Computed values

formula	symmetry	case	theory	remark	result
Co	P63/mmc	O trapped at a vacancy, ferromagnetic, vacancies in equilibrium, under 1 bar each of H2O and H2, if no compound forms	PBEsol on rescaled RPBE geometries	not checked against measurements	log10 of the oxygen solubility (atoms per host atom) at 100 °C -45.7; log10 of the oxygen solubility (atoms per host atom) at 400 °C -25.8; log10 of the oxygen solubility (atoms per host atom) at 800 °C -16.4
tetragonal Ru₂Al₃	I4/mmm	Oᵢ center, p(H₂O) = p(H₂) = 1 bar, assuming no compound formation	r2SCAN+rVV10 on rescaled r2SCAN geometries	not checked against measurements	log10 of the oxygen solubility (atoms per host atom) at 100 °C -16.1; log10 of the oxygen solubility (atoms per host atom) at 400 °C -9.8; log10 of the oxygen solubility (atoms per host atom) at 800 °C -6.7
cubic tungsten (W)	Pm3̄n	Oᵢ center, in equilibrium with O₂ at 1 bar, compound phases excluded	r2SCAN meta-GGA	this method missed its lab check on heats of solution	log10 of the oxygen solubility (atoms per host atom) at 400 °C -2.5; log10 of the oxygen solubility (atoms per host atom) at 800 °C -3.4
cubic niobium (Nb)	Im3̄m	Oᵢ center, in equilibrium with O₂ at 1 bar, compound phases excluded	PBEsol on rescaled r2SCAN geometries	the same calculation in r2SCAN missed its lab check on heats of solution; beyond the dilute limit, so only a formal value	log10 of the oxygen solubility (atoms per host atom) at 100 °C 49.8; log10 of the oxygen solubility (atoms per host atom) at 400 °C 25.8; log10 of the oxygen solubility (atoms per host atom) at 800 °C 14.7